Simulation summary

TlRe3Se4Cl2 in P-1, triclinic, vacant Cl site, on the 2i (0.08, 0.92, 0.24) site by DD-RSH-CAM => E(+/0) - E_VBM 1.32 eV, donor ionization energy (+/0) 1.11 eV
YWN3 in P21/m, monoclinic, W antisite on the N site, 2e site (0.07, 0.25, 0.65) by r²SCAN with HSE06 band edges (remark: further charges may be stable) => E(2+/+) - E_VBM 1.79 eV, E_CBM - E(2+/+) 0.60 eV, E(+/0) - E_VBM 2.36 eV, donor ionization energy (+/0) 0.02 eV
zinc orthotitanate in P4322, tetragonal, H interstitial by r²SCAN with HSE06 band edges => E(+/0) - E_VBM 3.57 eV, donor ionization energy (+/0) 0.59 eV
Pb2B2O5 in P1, triclinic, vacant O site, 1a site at (0.9, 0.43, 0.41) by hybrid DFT (HSE06) (remark: further charges may be stable) => E(2+/0) - E_VBM 2.45 eV, E_CBM - E(2+/0) 1.31 eV, E(0/2−) - E_VBM 3.35 eV, E_CBM - E(0/2−) 0.41 eV
cadmium tetraphosphide in P21/c, monoclinic, P-site O, 4e site (0.26, 0.21, 0.75) by r²SCAN with HSE06 band edges => E(+/−) - E_VBM 0.27 eV, E_CBM - E(+/−) 0.76 eV
CsTmZnSe3 in Cmcm, orthorhombic, Cs-site Ba by hybrid DFT (HSE06) (remark: 4f levels left out) => E(+/−) - E_VBM 2.84 eV, E_CBM - E(+/−) 0.23 eV
indium germanate in Fd-3m, cubic, vacant O site, Wyck. 48f, x/a = 0.42, y/b = 0.12, z/c = 0.12 by r²SCAN with HSE06 band edges (remark: further charges may be stable) => E(2+/+) - E_VBM 3.06 eV, E_CBM - E(2+/+) 0.03 eV, E(+/0) - E_VBM 3.08 eV, donor ionization energy (+/0) 0.01 eV
alpha-alumina in R-3c, rhombohedral, defect pair of Al-site Ca and the Cu interstitial by PBE0 => E(2+/+) - E_VBM 1.56 eV, E(+/0) - E_VBM 3.50 eV
ZnPt3O6 in Cmmm, orthorhombic, vacant Pt site, 2b site (0.5, 0, 0) by hybrid DFT (HSE06) (remark: further charges may be stable) => acceptor ionization energy (0/−) 0.05 eV, E_CBM - E(0/−) 1.18 eV, E(−/2−) - E_VBM 0.19 eV, E_CBM - E(−/2−) 1.04 eV
hexagonal antiperovskite Ba3SbN in P63/mmc, hexagonal, Ba-site Cr by r²SCAN+rVV10 with HSE06 band edges (remark: further charges may be stable) => E(2+/+) - E_VBM 0.44 eV, E_CBM - E(2+/+) 1.00 eV, E(+/0) - E_VBM 0.70 eV, donor ionization energy (+/0) 0.73 eV
Sr2TaN3 in C2/c, monoclinic, Ta interstitial by r²SCAN with HSE06 band edges => E(5+/3+) - E_VBM 1.20 eV, E_CBM - E(5+/3+) 2.31 eV, E(3+/2+) - E_VBM 1.91 eV, E_CBM - E(3+/2+) 1.60 eV, E(2+/+) - E_VBM 1.95 eV, E_CBM - E(2+/+) 1.56 eV
InAlN2 in Pna21, orthorhombic, Al-site Si by r²SCAN with HSE06 band edges => E(+/0) - E_VBM 2.75 eV, donor ionization energy (+/0) 0.03 eV